First-principles data

With PBE0@PBE, we obtain for alpha-INZr (Pmmn) a theoretical Eg (direct) of 3.148 eV.

With PBEsol+D3(BJ), we obtain for S₅SeSn₃ (R3) a theoretical Eg (direct) of 1.209 eV.

Calculations on Cl₃K₂Na (I4/mmm) with HSE06@PBE yield a theoretical Eg (direct) of 6.114 eV.

Calculations on the (010) surface of Mg2ZnO3 (Immm) (6.4 Å film) with PBE0@PBE yield a theoretical Eg (direct) of 4.738 eV.